Computed values

Q: What does HSE06 ΔSCF on r²SCAN+rVV10 geometries give for an S atom (in CH3O3S; bonded to 3 O and C) of the adsorbed product of the step OH* + MeSO3H → O3SMe* + H2O on a-SiO$_2$ (4.1 OH/nm²) (adsorbed at a surface density of 0.69 × 10¹⁴ per cm²) (remark: its lab check passed, but had no case like this; one small patch, and a learned potential made the glass; the surface is metastable, as it has a lower form; the product may have lower forms)?
A: The S 2p3/2 core-level binding energy (CLBE, from the surface's pre-adsorption vacuum level, aligned to one measured peak) is 175.13 eV.

Q: What does PBEsol ΔSCF on r²SCAN+rVV10 geometries give for an S atom (in a molecule with no bond to the surface; bonded to 3 F) of intact adsorbed SF4 on a-Al$_2$O$_3$ (7.2 OH/nm²) (adsorbed at a surface density of 0.90 × 10¹⁴ per cm²) (remark: its lab check passed, but had no case like this; one small patch, and a learned potential made the glass; the surface is metastable, as it has a lower form; partly dissociated, with a bond stretched by over 18%; at best metastable, as a reacted form is lower; less sure, as electrons probably drifted into a level that the hole pulls down; a charge-transfer final state, so the main line may lie higher)?
A: The S 2p3/2 core-level binding energy (CLBE, from the surface's pre-adsorption vacuum level, aligned to one measured peak) is 175.95 eV.

Q: What does RPBE ΔSCF on r²SCAN+rVV10 geometries give for an S atom (bonded to H and C, and to Ir of the surface) of intact adsorbed MeSH on pristine iridium (111) substrate (adsorbed at a surface density of 0.98 × 10¹⁴ per cm²) (remark: its lab check passed, but had no case like this)?
A: The S 2p3/2 binding energy (referenced to the Fermi level, calibrated to one measured line) is 163.73 eV.

Q: What does PBEsol ΔSCF on r²SCAN+rVV10 geometries give for an S atom (bonded to H and C, and to 2 Mo of the surface) of intact adsorbed BuSH on pristine molybdenum (110) substrate (adsorbed at a surface density of 0.89 × 10¹⁴ per cm²) (remark: its lab check passed, but had no case like this; at best metastable, as a reacted form is lower)?
A: The S 2p3/2 binding energy (referenced to the Fermi level, calibrated to one measured line) is 163.98 eV.

Q: What does r²SCAN ΔSCF on r²SCAN+rVV10 geometries give for an S atom (bonded to H and C, and to Ru of the surface; donating an H bond to O) of intact adsorbed HexSH on Ru(0001)-(2×2) with 0.25 ML of O in hcp sites (adsorbed at a surface density of 0.99 × 10¹⁴ per cm²) (remark: its lab check passed, but had no case like this)?
A: The S 2p3/2 binding energy (referenced to the Fermi level, calibrated to one measured line) is 163.34 eV.

Task: estimate the r²SCAN ΔSCF on r²SCAN+rVV10 geometries result for an S atom (in OS; bonded to O, and to 2 Ru of the surface) of reacted SOCl2 (split into OS (on Al and Ru) and 2 × Cl (on Al and Ru)) on clean (110)-oriented RuAl surface (adsorbed at a surface density of 1.00 × 10¹⁴ per cm²) (remark: its lab check passed, but had no case like this; other products may be lower).
Answer: S 2p3/2 binding energy (referenced to the Fermi level, calibrated to one measured line) 163.04 eV